Calculated properties

ScZr₄N₅, film, in (110) orientation,, ≈10-Å-thick layer, film plane {210} in the underlying cubic frame | BEEF-vdW | calculated bandgap energy 0.00 eV